{"formula": "additional B atom in a-Ti₃₅Si₂₂N₄₃", "case": "average over structural realizations", "xc": "r²SCAN on a learned potential's geometries", "remark": "an unconverged hop may be higher; a learned potential made the glass", "average hop distance along the lowest-barrier percolating path [angstrom]": 1.3}
{"formula": "an extra H atom in amorphous Ta75Si25", "case": "mean over cells", "xc": "r²SCAN on a learned potential's geometries", "remark": "a learned potential made the glass", "average hop distance along the lowest-barrier percolating path [angstrom]": 1.2}
{"formula": "additional F atom in a-Ta₇₅Si₂₅", "case": "average over structural realizations", "xc": "r²SCAN on a learned potential's geometries", "remark": "a learned potential made the glass", "average hop distance along the lowest-barrier percolating path [angstrom]": 1.4}